Computed values

## intergranular titanium diffusion along the Σ3(111)[1-10] symmetrical tilt boundary in fcc copper
DFT (r2SCAN) results
remark: this method missed its lab check
activation energy including any defect formation (along [1-10]): 1.83 eV
activation energy including any defect formation (along [11-2]): 1.83 eV
activation energy in the easiest direction minus the bulk's: -0.04 eV
activation energy in the easiest direction minus the bulk's, plus the segregation energy: -0.03 eV

## Re diffusion within the Σ5 symmetric tilt grain boundary with (210) boundary plane and [001] tilt axis in fcc Rh
RPBE results
remark: the same calculation in r2SCAN missed its lab check
activation energy including any defect formation (along [001]): 2.05 eV
activation energy including any defect formation (along [1-20]): 2.38 eV

## O diffusion along the Σ9 (114)[1-10] symmetric tilt grain boundary in fcc Ir
DFT (r2SCAN) results
remark: this method missed its lab check
activation energy including any defect formation (along [1-10]): 0.83 eV
activation energy including any defect formation (along [22-1]): 2.95 eV
activation energy in the easiest direction minus the bulk's: -2.04 eV
activation energy in the easiest direction minus the bulk's, plus the segregation energy: -3.56 eV

## grain-boundary diffusion of Mo along the (11-21)[1-100] symmetric tilt boundary of hcp Ru
DFT-PBEsol results
remark: the same calculation in r2SCAN missed its lab check
activation energy including any defect formation (along [1-100]): 3.48 eV
activation energy including any defect formation (along [11-2-6]): 3.48 eV
activation energy in the easiest direction minus the bulk's: -2.07 eV
activation energy in the easiest direction minus the bulk's, plus the segregation energy: -2.25 eV